Simulation summary

Formula & Space group & Case & Method & Remark & Result & expt. \\
\hline
PbCaTe$_{2}$ & P4/mmm, no. 123 & - & HSE06 & - & calculated band-gap energy 1.4 eV & - \\
Ta$_{3}$Al & Pm-3n, no. 223 & substitutional Nb impurity at the Ta site (Nb$_{\mathrm{Ta}}$), 1 in every 24 substituted & r2SCAN & - & substitution energy -0.1 eV & - \\
Ti6Pb2O & P-3m1 & Ge substituting for Pb, 1 in 6 & TM & doubtful: it includes the strain energy of another functional's geometry & substitution energy -1.2 eV & - \\
GdP$_{5}$(001) & P2$_{1}$/m, no. 11 & 10.4 Å thin film & r2SCAN & doubtful: the cell's symmetry or starting geometry may have kept it from a lower structure & E$_{surf}$ 1.5 J m-2 & - \\
CaMg3Bi3 & R-3 & neutral Mg vacancy, 28-atom cell & r2SCAN & - & density of states within about 0.4 eV of the Fermi energy 0.238 states/eV per atom & - \\
Sr$_{2}$MgPt$_{4}$Ga$_{3}$ & P-4m2, no. 115 & neutral Ga-site vacancy (V$_{\mathrm{Ga}}$) (8-fold site), 40-atom cell, chemical potentials of the pure elements & WC & doubtful: it includes the strain energy of another functional's geometry & ΔE$_{f}$ 2.1 eV & - \\
hcp nickel & - & - & PBEsol & doubtful & total magnetic moment per atom 0.6 μB/atom & Ni (Fm-3m): saturation moment per atom 0.604 μB (extrapolated to 0 K) \\
RbTiSe$_{2}$(001) & C2/c, no. 15 & 5.5 Å thin film & r2SCAN+rVV10 & - & total magnetic moment per atom 0.2 μB/atom & - \\
Ga5PAs3Sb & Imm2 & (010) surface, 4.0 Å film & r2SCAN+D3(BJ) & - & CBM depth below vacuum 3.7 eV & - \\
RhNiAl$_{2}$(110) & Fm-3m, no. 225 & 8.3 Å thin film & r2SCAN & - & E$_{surf}$ 1.6 J m-2 & - \\
KVS$_{2}$O$_{8}$ & C2/m, no. 12 & neutral O-site vacancy (v$_{\mathrm{O}}$) (site 1 of 3), periodic cell with 36 atoms & HSE03 & doubtful & calculated maximum gap around the Fermi energy 2.503 eV & - \\
LaZnPO & P4/nmm, no. 129 & - & HSEsol+SOC & - & calculated smallest valence-to-conduction band gap at the same k-point 1.372 eV & band gap 1.5 eV (approximate) \\
actinium oxybromide(100) & P4/nmm, no. 129 & 8.5 Å thin film & HSE06 & - & calculated band-gap energy 4.9 eV & - \\
W$_{8}$Ru$_{6}$CoNi & Cmmm, no. 65 & - & PBEsol & - & density of states within about 0.4 eV of the Fermi energy 0.815 states/eV per atom; enthalpy of mixing ΔH$_{mix}$ from the I4/mmm end members W$_{4}$Ru$_{3}$Co and W$_{4}$Ru$_{3}$Ni 0.376 meV/atom & - \\
chromium monoboride(100) & Cmcm, no. 63 & 8.7 Å thin film & LDA & doubtful: it includes the strain energy of another functional's geometry & E$_{surf}$ 4.9 J m-2 & - \\
Ta$_{2}$W$_{3}$Mo$_{2}$ & R-3m, no. 166 & - & PBEsol & without LO-TO splitting & highest Γ-point phonon frequency 247 cm^-1 & - \\
SrAuP & P2$_{1}$3, no. 198 & - & r2SCAN & - & lattice constant a 6.618 Å & - \\
Co$_{5}$Pd$_{3}$ & P3m1, no. 156 & - & HSE06 & doubtful: the run may have ended in a false, metastable or unconverged electronic or spin state & density of states within about 0.2 eV of the Fermi energy 0.301 states/eV per atom; near-E$_{F}$ spin polarization -24.87 %; maximum atom-resolved spin moment 2.249 Bohr magnetons & - \\
Nb$_{2}$Ni(100) & I4/mcm, no. 140 & 12.3 Å thin film & r2SCAN & - & work function φ 3.6 eV & - \\
Sr$_{2}$MgAu & - & thin (110)-oriented layer, thickness t ≈ 8 Å (ordered-cell indices), Cu substitution at the outermost Au sites & v2-sregTM & doubtful & density of states within about 0.2 eV of the Fermi energy 0.916 states/eV per atom & - \\
Pb$_{7}$S$_{2}$Se$_{3}$Te$_{2}$ & P-1, no. 2 & substitutional Br impurity at the Se site (Br$_{\mathrm{Se}}$) (site 1 of 2), 1 in every 6 substituted & PBEsol & - & substitution energy -0.1 eV & - \\
α-V2O5 & Pmmn & Se substituting for O (1-fold site), 1 in 20 & r2SCAN & - & substitution energy 3.2 eV & - \\
V$_{3}$PtS$_{7}$Te & R3m, no. 160 & - & PBEsol & - & density of states within about 0.4 eV of the Fermi energy 0.613 states/eV per atom; near-E$_{F}$ spin polarization 4.61 %; maximum atom-resolved spin moment 0.742 Bohr magnetons & - \\
ruthenium(III) iodide & P6$_{3}$/mcm, no. 193 & - & rVV10 & - & density of states within about 0.4 eV of the Fermi energy 0.937 states/eV per atom & - \\
CaHfSiO$_{5}$ & C2/c, no. 15 & substitutional B impurity at the Si site (B$_{\mathrm{Si}}$), 1 in every 4 substituted & HSE06 & - & lattice constant a 6.641 Å; cell length b 8.789 Å; lattice constant c 7.470 Å; mean distance between the dopant and its 4 nearest neighbours 1.505 Å; relative change in mean atomic volume -2.141 % & - \\
A15 Cr$_{3}$Ir & - & substitutional Co impurity at the Ir site (Co$_{\mathrm{Ir}}$), 25% Co substitution & PBEsol+DMFT & - & maximum long-time d-shell magnetic moment in the paramagnetic phase 0.384 Bohr magnetons; max. instantaneous d moment 2.028 Bohr magnetons & - \\
Mg2GaPN4 & Pmn21 & As substituting for N (site 3 of 3), 1 in 16 & PBEsol+D3(BJ) & doubtful: it includes the strain energy of another functional's geometry & substitution energy 3.1 eV & - \\
Zr6CoIn2 & P-62m & Hf substituting for Zr (13-fold site), 1 in 18 & HSE06 & - & substitution energy 0.1 eV & - \\
K$_{2}$CdO$_{2}$(010) & Pbcn, no. 60 & 9.2 Å thin film & PBEsol & - & ionization potential (IP) 3.4 eV & - \\
Na2LiTlCl6 & R3 & neutral Na vacancy (site 2 of 2), 40-atom cell & HSE06 & - & total magnetic moment per cell 1 Bohr magnetons & - \\
CaCo$_{3}$V$_{4}$O$_{12}$ & Im-3, no. 204 & neutral vanadium-site vacancy (v$_{\mathrm{V}}$), 40-atom cell, chemical potentials of the pure elements & AM05 & doubtful: it includes the strain energy of another functional's geometry & ΔE$_{f}$ 5.0 eV & - \\
SrPtAl$_{6}$ & P4/mmm, no. 123 & neutral Pt-site vacancy (V$_{\mathrm{Pt}}$), periodic cell with 32 atoms & HSE06 & - & density of states within about 0.4 eV of the Fermi energy 0.257 states/eV per atom & - \\